thermal ALD of HfSi on Si-terminated HfSi(210) (axes b < c < a) from Hf(CH3O)(MeCp)2(CH3), then SiH3Cl, doses: 10 Pa for 2 s then 100 Pa for 10 s, with 5 s purges by a mean-field microkinetic model on RPBE//rev-vdW-DF2 (worse than guessing on published processes) (remark: this model missed its lab check; the model has no sink for the precursor's carbon, so any that stays limits growth; no growth of HfSi; that may be false, as this functional puts deposition too far uphill) => net Hf atom uptake per ALD cycle at 400 °C 0.00 atoms/nm², net Si atom uptake per ALD cycle at 400 °C 0.00 atoms/nm²